Calculations on interstitial boron (B_i) diffusion in hexagonal ruthenium in P6_3/mmc, No. 194 (highest-lying saddle-point configuration for boron migration in the [001] direction, 3-fold coordinated by ruthenium) with r²SCAN yield a shortest B-Ru distance of 1.88 Å, a distance of B from the nearest ideal Ru site of 1.56 Å and a length of B's hop of 2.13 Å.
With HISS, we obtain for a complex of a phosphorus substitutional on carbon and a silicon vacancy defect in 4H-silicon carbide in P6_3mc, No. 186 (on the hexagonal site of C and the quasi-cubic site of Si, magnetic moment 1 μB at charge -2 and 0 μB at charge -3, metastable configuration at charge -3) (remark: the same atoms are lower as another defect; such values missed their lab check) a vertical emission energy if radiative (electron capture at charge -2) of 0.18 eV, a vertical photoionization energy (electron release from charge -3) of 1.01 eV, a vertical emission energy if radiative (hole capture at charge -3) of 2.67 eV and a vertical photoionization energy (hole release from charge -2) of 3.50 eV.
With HSE06+rVV10 on r²SCAN+rVV10 geometries, we obtain for In single atom on suspended monolayer h-BN with a single V_B defect (adsorbed state, 71-atom supercell of the sheet) a highest filled level relative to the vacuum (on the atom's side) of -6.07 eV and a lowest empty level relative to the vacuum (on the atom's side) of -3.31 eV.
With scalar-relativistic MP2, we obtain for an isolated neutral Cu–W atom pair (lowest electronic state obtained, classical binary collision, repulsive part of the potential only, energy in the centre-of-mass frame) (remark: not checked against measurements; less sure, as one determinant describes the pair poorly) a momentum-transfer cross section (at 100 eV) of 4.12 Å² and a momentum-transfer cross section (at 300 eV) of 2.70 Å².
With PBE0-D3(BJ)/SMD//B3LYP-D4, we obtain for the aqueous cleavage of the Si-N bond of Si(NH2)2F-NHSiH3 (a cluster model of silicon nitride) by water (helped by ethylenediamine) (3 further explicit waters, etchant at 1 mol/L, a second alternative to the lowest path found, associative path) (remark: this method missed its lab check; ωB97M-V's Si-N barriers are far below those from measured etch rates) a Gibbs energy barrier at 25 °C (largest rise from the reactants or any minimum reached first) of 59.3 kJ/mol.
With HSE06 on r²SCAN+rVV10 geometries, we obtain for B3-type AlN with cation-site occupancies of 16.7% Mg and 16.7% Zr (zero external stress, random alloy modelled by one Al32Mg8Zr8N48 SQS) (remark: this method missed its lab check) a theoretical band gap (counting any defect levels) of 3.17 eV.
Calculations on the reaction Hf(NMe2)4 → C8H23HfN4* + H* (by C-H scission; Hf(NMe2)4 = tetrakis(dimethylamido)hafnium) at a full inhibitor layer of benzotriazole (bound by benzotriazole → C6H5N3*; 2.0 per nm²), less one molecule per cell, on bare (110) face of tungsten (1.48 nm² surface unit cell, gas-phase pressure of 10 Pa) with transition-state theory on optB88-vdW//r²SCAN+rVV10 (remark: not checked against measurements; with estimated vibrations) yield a log10 of the net rate per site in s⁻¹, ignoring competing reactions (150 °C) of 4.1, a log10 of the net rate per site in s⁻¹, ignoring competing reactions (250 °C) of 4.1 and a log10 of the net rate per site in s⁻¹, ignoring competing reactions (350 °C) of 3.9.
With HSE06 on r²SCAN geometries, we obtain for a Zn atom (bonded to 4 O; 2.39 Å from the defect) at interstitial H (charge +1; as a hydroxyl; nearest metals Zn at 2.4 Å, Zn at 2.4 Å, Zn at 2.5 Å, Zn at 2.9 Å and Zn at 2.9 Å) in amorphous oxide of In and Zn in the atomic ratio 1:3 (remark: such values missed their lab check; a learned potential made the glass) a quadrupole coupling C_Q of ⁶⁷Zn of -20.0 MHz.
With RPBE, we obtain for a 5-atom Pt cluster on Al(111) (unreacted with the surface) (remark: the same calculation in r2SCAN+rVV10 missed its lab check; a larger cell may hold a lower, longer shape; rests on an intact structure that is metastable against reacting with the surface) an energy of the heaped or upright form less the flat-lying form of 1.53 eV.
Calculations on gaseous HfCl3(NHtBu)⁺ (doublet, cation of: (tert-butylamido)trichlorohafnium) with ωB97X-D3(BJ) yield a largest Cl-Hf-N angle of 109 degrees.
Calculations on a cluster of 5 Au atoms on the clean W termination of WC(0001) (lowest-energy isomer identified, without surface reaction) with r²SCAN+rVV10 (remark: this method missed its lab check; a larger cell may hold a lower, longer shape) yield a binding energy per atom against isolated adatoms (positive if bound) of 0.02 eV, an energy to detach one atom as an isolated adatom of 0.06 eV, an energy per atom relative to the bulk metal of -0.36 eV, a binding energy per atom against free atoms (positive if bound) of 4.18 eV and an energy to split into adsorbed clusters of 3 and 2 atoms of 0.25 eV.
With r²SCAN-D4//ωB97X-D3(BJ), we obtain for the gas-phase dissociative ionization e⁻ + Si(NMe2)3(OiPr) → Si(NMe2)3⁺ + OiPr + 2 e⁻ (remark: not checked against measurements) a thermochemical threshold energy at 0 K of 9.91 eV.